DFT results

We ran DFT-r2SCAN on the Nb-Rh-Ir compound Nb₅Rh₄Ir in P4/mmm and found that its volume is 15.7 Å³ per atom. We ran r2SCAN+rVV10 on C16H18ClN3O2 in P-1 and found that its mean Bader basin volume (C) is 9.8 Å³, its mean Bader basin volume (H) is 5.0 Å³, its mean Bader basin volume (O) is 20.6 Å³, its mean Bader basin volume (N) is 13.4 Å³ and its mean Bader basin volume (Cl) is 34.9 Å³. We ran DFT-r2SCAN on the La-Au-Al-Sn compound La₂Au₃Al₄Sn in P4̄m2 and found that its computed band gap with spin-orbit coupling is 0.00 eV. We ran DFT-r2SCAN on the V-Cr-Rh compound V₂CrRh₉ in P4/mmm and found that its site moments (V) is 0.13 μB and its site moments (Cr) is 2.69 μB. When the Y-Pt-Al compound Y₂Pt₂Al in C2/c is calculated with DFT-r2SCAN, the formation energy is -1.23 eV per atom. When VPd2Pt3 in P21/m is calculated with DFT-r2SCAN, the nearest neighbours (Pd–Pt) is 2.66 Å, the nearest neighbours (V–Pd) is 2.70 Å and the nearest neighbours (V–Pt) is 2.72 Å. We ran r2SCAN+rVV10 on MgCd5Cl12 in C2/m and found that its electrons per atom (filled shells, Cd 4d) is 10, its band centre from the valence band top (filled shells, Cd 4d) is -6.35 eV, its electrons per atom (filled shells, Cl 3p) is 5.7 and its band centre from the valence band top (filled shells, Cl 3p) is -1.37 eV. When ThCu₄Si₃ (thorium copper silicide) in P4/mmm is calculated with DFT-r2SCAN, the mean Bader basin volume (Th) is 21.1 Å³, the mean Bader basin volume (Cu) is 13.6 Å³ and the mean Bader basin volume (Si) is 16.1 Å³. We ran DFT-HSE06 on Al₂SeO₆ in Pnnm and found that its computed least direct gap is 4.82 eV and its computed band gap with spin-orbit coupling is 4.82 eV. We ran DFT-r2SCAN on Ca3RhIn2 in C2/c and found that its interband ε2 (0.5 eV) is 45, its interband ε2 (0.75 eV) is 35, its interband ε2 (1 eV) is 26, its interband ε2 (1.25 eV) is 21, its interband ε2 (1.5 eV) is 20 and its interband ε2 (2 eV) is 16. We ran r2SCAN+U on Sr₃CaMn₂FeO₁₀ in I4mm and found that its nearest neighbours (Mn–O) is 1.86 Å, its nearest neighbours (Fe–O) is 1.90 Å, its nearest neighbours (Sr–O) is 2.38 Å and its nearest neighbours (Ca–O) is 2.42 Å. When Tl₂InP₂S₇ in C2/m is calculated with DFT-HSE06, the computed least direct gap is 2.69 eV, the computed band gap with spin-orbit coupling is 2.57 eV and the computed least direct gap with spin-orbit coupling is 2.65 eV. When alpha-MnSe in Fm3̄m is calculated with DFT-r2SCAN, the mean spins with what they induce (Mn) is 4.8 μB. When LiV₂Se₄ (lithium vanadium selenide) in C2/m is calculated with DFT-r2SCAN, the net magnetic moment is 0.43 μB per atom. We ran r2SCAN+U on NiFeO₃ (nickel iron oxide) in R3 and found that its nearest neighbours (Fe–O) is 1.84 Å and its nearest neighbours (Ni–O) is 1.98 Å. We ran DFT-r2SCAN on Zr₃ZnN (zirconium zinc nitride) in Pm3̄m and found that its bulk modulus is 150 GPa. When C₁₆H₃₀N₄O₂S₂ in P1̄ is calculated with DFT-HSE06, the computed least direct gap is 3.92 eV and the computed band gap with spin-orbit coupling is 3.84 eV. When Ca₂SnVO₆ (calcium tin vanadium oxide) in P2₁/c is calculated with r2SCAN+U, the electrons per atom (filled shells, Sn 5s) is 0.6, the band centre from the valence band top (filled shells, Sn 5s) is -7.83 eV, the electrons per atom (filled shells, Sn 5p) is 0.9, the band centre from the valence band top (filled shells, Sn 5p) is -5.27 eV, the electrons per atom (filled shells, V 3d) is 2.9 and the band centre from the valence band top (filled shells, V 3d) is -3.60 eV. We ran DFT-r2SCAN on Nb3Al3N in Fd-3m and found that its states at the Fermi level per eV per atom of its element (Nb 4d) is 0.74, its states at the Fermi level per eV per atom of its element (Al 3p) is 0.17 and its states at the Fermi level per eV per atom of its element (N 2p) is 0.097. We ran DFT-r2SCAN on ZrV(PO₄)₃ in R3c and found that its energy above hull is 52 meV/atom, its cohesive energy is 5.84 eV/atom and its density is 3.00 g/cm³. We ran DFT-r2SCAN on KPu(PO₄)₂ in C2/m and found that its site moments (Pu) is 2.81 μB. We ran r2SCAN+U+rVV10 on monoclinic MnSO₃·3H₂O and found that its net magnetic moment is 0.00 μB per atom. We ran r2SCAN+rVV10 on C7H5Cl2O2Re in P21/m and found that its quadrupole coupling size (O) is 0.553 MHz, its highest NQR line (O) is 0.148 MHz, its field gradient Vzz (Cl) is 21.6 ×10²¹ V/m², its field gradient's asymmetry (Cl) is 0.08, its quadrupole coupling size (Cl) is 42.8 MHz and its highest NQR line (Cl) is 21.4 MHz. We ran DFT-r2SCAN on Na2Ca3B5O8(SO4)2(OH)2Cl in C2/c and found that its bulk over shear modulus is 1.39, its longitudinal sound speed is 6.39 km/s, its transverse sound speed is 3.87 km/s, its mean sound speed is 4.27 km/s, its Debye temperature is 569 K and its minimum lattice thermal conductivity is 1.6 W/(m K). When Ag4Zn5Ga2 in P2/m is calculated with DFT-r2SCAN, the volume is 15.8 Å³ per atom. When Ti4SiAsN2 in P-6m2 is calculated with DFT-r2SCAN, the colour CIELAB (L*) is 81, the colour CIELAB (a*) is 1, the colour CIELAB (b*) is 3 and the colour CIELAB (C*) is 4. When CoTa2O6 in P42/mnm is calculated with r2SCAN+U, the electrons per atom (filled shells, Co 3d) is 7.1, the band centre from the valence band top (filled shells, Co 3d) is -2.33 eV, the electrons per atom (filled shells, Ta 5d) is 2.3, the band centre from the valence band top (filled shells, Ta 5d) is -4.38 eV, the electrons per atom (filled shells, O 2p) is 5.0 and the band centre from the valence band top (filled shells, O 2p) is -3.05 eV. When K₂PdP₂S₆ in Pnma is calculated with r2SCAN+rVV10, the electrons per atom (filled shells, K 3p) is 6.0, the band centre from the valence band top (filled shells, K 3p) is -13.21 eV, the electrons per atom (filled shells, Pd 4d) is 9.0, the band centre from the valence band top (filled shells, Pd 4d) is -2.73 eV, the electrons per atom (filled shells, P 3p) is 2.9 and the electrons per atom (filled shells, S 3p) is 4.6. We ran DFT-r2SCAN on LaY₂Mg₃Ir₂Pd in Amm2 and found that its states at Fermi level with spin-orbit coupling is 0.56 per eV per atom. We ran DFT-r2SCAN on Ag12Au3In in P4/mmm and found that its colour CIELAB (L*) is 96, its colour CIELAB (a*) is -2, its colour CIELAB (b*) is 7 and its colour CIELAB (C*) is 7. When MnPd6Bi in P4/mmm is calculated with DFT-r2SCAN, the nearest neighbours (Mn–Pd) is 2.76 Å, the nearest neighbours (Pd–Pd) is 2.76 Å and the nearest neighbours (Pd–Bi) is 2.84 Å. When Rb₄Pa₃PuSe₈ (rubidium protactinium plutonium selenide) in R3̄m is calculated with r2SCAN+rVV10, the states at Fermi level with spin-orbit coupling is 0.50 per eV per atom.